DFT results

According to r2SCAN+rVV10 with HSE06 band edges, a bilayer with Mo<sub>x</sub>W<sub>1−x</sub>Te<sub>2</sub> (x = 0.5) on top of WS<sub>2</sub> has a CBO (top layer − the bottom layer) of 0.151 eV.

According to r2SCAN with HSE06 band edges, CuTe/AlN(000-1) (remark: this method failed its lab check) has an n-type Schottky barrier height of 3.43 eV and a p-type Schottky barrier height of 2.18 eV.

At the r²SCAN level, the GaN–amorphous B<sub>0.8</sub>Y<sub>0.2</sub>O<sub>1.5</sub> interface (remark: a learned potential made the glass) shows an insulator density of 2.598 g/cm^3 and an insulator ε<sub>∞</sub> of 2.465.

At the r2SCAN+rVV10 with HSE06 band edges level, an I4<sub>1</sub>/amd Sn(110)/Cmce LaOS(111) Schottky contact (remark: this method failed a lab check: a barrier's change between two metals on one substrate) shows an n-type Schottky barrier height of 2.14 eV and a p-type Schottky barrier height of 0.37 eV.

At the r2SCAN+rVV10 level, Fd-3m ZnGa2O4(110) on F-43m TiNiSn(110) shows a W<sub>sep</sub> of 2.50 J/m2, a minimum atom–atom distance between film and substrate of 1.82 Å and an interfacial dipole of 0.84 eV.

At the a dielectric-dependent hybrid + SOC level, AgTaO<sub>3</sub>/PbTiO<sub>3</sub> on a (001) SrTiO<sub>3</sub> substrate (remark: this method failed a lab check: barrier for electrons) shows a CBO (second layer − the first layer) of -0.308 eV.

At the r2SCAN+rVV10 level, Fm-3m HfO2(111) on C2/c LuNbO4(22-1) shows a W<sub>sep</sub> of 3.00 J/m2, a minimum atom–atom distance between film and substrate of 2.16 Å and an interfacial dipole of -0.21 eV.

At the r²SCAN level, VSi<sub>2</sub>/Si(110), with segregated As shows a specific interfacial energy of 1.43 J/m2.

At the r2SCAN+rVV10 level, Pm-3m FeNi<sub>3</sub>(100) on top of P4<sub>1</sub>32 Nb<sub>3</sub>Al<sub>2</sub>C(100) shows a W<sub>sep</sub> of 4.46 J/m2, a minimum atom–atom distance between film and substrate of 1.93 Å and a contact potential difference Φ(film) − Φ(substrate) of 0.63 eV.

At the r2SCAN+rVV10 with dielectric-dependent hybrid r2SCAN band edges level, P-4m2 AlInP<sub>2</sub>(100) [zincblende (110)]/P-4m2 AlInAs<sub>2</sub>(100) [zincblende (110)] (remark: not checked against measurements) shows a VBO (film − the substrate) of -0.57 eV and a CBO (film − the substrate) of 0.21 eV.

At the r2SCAN+rVV10 level, Pm-3m Fe<sub>4</sub>N(111) on top of P6<sub>3</sub>/mmc MoS<sub>2</sub>(0001) shows a minimum atom–atom distance between film and substrate of 2.30 Å and an interfacial dipole of -0.30 eV.

According to r2SCAN+rVV10, a bilayer with MoTeS on top of MoSi<sub>2</sub>N<sub>4</sub> has an E<sub>bind</sub> of 19.55 meV Å⁻², an interlayer separation of 3.303 Å and an interfacial dipole of 0.16 eV.